crystal & space group & system & functional & remark & result & lab value \\
\hline
VHfO4 & P21 & (010)-plane biaxial strain: +3%, cell clamped out of plane & DFT-PBEsol & - & density of states within about 0.4 eV of the Fermi energy 0.392 states/eV per atom; spin polarisation of the electronic states near the Fermi level 97.17 %; max. atomic spin moment m_s 0.993 μ_B & - \\
PdFe & R-3m & AFM, alternating (10-11) planes & DFT-PBEsol & - & density of states within about 0.4 eV of the Fermi energy 1.205 states/eV per atom; max. atomic spin moment m_s 2.744 μ_B; energy relative to the ferromagnetically initialized state 119.1 meV per Fe atom & PdFe (CuAu type, P4/mmm): ordered moment 2.9 μB (for Fe, ordered state) \\
Mo3ReS8 & Imm2 & at 3 GPa & GFN1-xTB (tight binding) & doubtful: it relaxed to a cell whose proportions differ from the given one's by over 8% & density of states within about 0.4 eV of the Fermi energy 0.228 states/eV per atom & - \\
MoWGeSi3 & P4mm & +1.2% isotropic strain within the (001) plane & DFT-PBE & doubtful & density of states within about 0.4 eV of the Fermi energy 0.151 states/eV per atom & - \\
Pd6Ge2Si & P-62c & - & DFT-PBEsol & - & density of states within about 0.4 eV of the Fermi energy 0.236 states/eV per atom & - \\
PtMnAs & P-62m & FM & DFT (LDA) & - & density of states within about 0.4 eV of the Fermi energy 0.601 states/eV per atom; spin polarisation of the electronic states near the Fermi level -6.88 %; max. atomic spin moment m_s 3.509 μ_B & - \\
AlB5Sb6 & P-62m & - & optB86b-vdW & - & density of states within about 0.4 eV of the Fermi energy 0.134 states/eV per atom & - \\
B2 AuMn & Pm-3m & -3% isotropic strain within the (111) plane & DFT-PBEsol & - & density of states within about 0.4 eV of the Fermi energy 0.584 states/eV per atom; max. atomic spin moment m_s 3.746 μ_B & unstrained AuMn (body-centred tetragonal, c/a < 1, P4/mmm): ordered moment 4.2 μB (for Mn) \\
Nb3TaO8 & Pmmm & (010)-plane biaxial strain: +2%, cell clamped out of plane & DFT-PBE & - & density of states within about 0.4 eV of the Fermi energy 0.507 states/eV per atom; E_strain 16.41 meV per atom; mean in-plane stress (negative in compression) 10.56 GPa & - \\
Ni6MoSi6 & P6/mmm & -1.2% biaxial strain in the (0001) plane & DFT (LDA) & doubtful & density of states within about 0.4 eV of the Fermi energy 0.429 states/eV per atom & - \\
InAgCs4H8 & Cmmm & - & DFT-PBE & doubtful & density of states within about 0.4 eV of the Fermi energy 0.362 states/eV per atom & - \\
Ru6ZrSrSi4 & P6/mmm & - & DFT-PBEsol & - & density of states within about 0.4 eV of the Fermi energy 0.850 states/eV per atom & - \\
Cu6SbAsSe8 & Amm2 & +1.5% isotropic strain within the (001) plane & DFT (LDA) & - & density of states within about 0.4 eV of the Fermi energy 0.399 states/eV per atom & - \\
HfNbAlC & P3m1 & - & SCAN & - & density of states within about 0.4 eV of the Fermi energy 0.317 states/eV per atom & - \\
NbTa5C6 & P-6 & keeping the Ta5NbN6 lattice & rSCAN & - & density of states within about 0.4 eV of the Fermi energy 0.506 states/eV per atom & - \\
cubic FeBaO3 & - & AFM, alternating (110) planes & DFT-PBE & - & density of states within about 0.4 eV of the Fermi energy 0.259 states/eV per atom; max. atomic spin moment m_s 3.006 μ_B; energy relative to the ferromagnetically initialized state 95.28 meV per Fe atom & - \\